Simulation summary

formula & system & functional & remark & reaction energy (from the separated reactants to the adsorbed products) [eV] & reaction energy (from the separated reactants to the separated products) [eV] \\
\hline
a-HfO$_2$ with an OH site density of 6.7 sites/nm² & reaction O-H* + HfCp(NMe2)3 → O-Hf(C5H5)(NMe2)2* + HNMe2 (HfCp(NMe2)3 = (cyclopentadienyl)tris(dimethylamido)hafnium) at a full inhibitor layer of trimethoxy(phenyl)silane (bound by SiPh(OMe)3 + H* → SiC8H11O2* + CH4O; 2.5 per nm²), less one molecule per cell,, 1.19 nm² cell & r2SCAN+rVV10 & not checked against measurements; a surface atom is drawn up, over an unknown barrier; one patch of a glass that a learned potential made; the reference layer relaxed to a lower form & -0.77 & -0.45 \\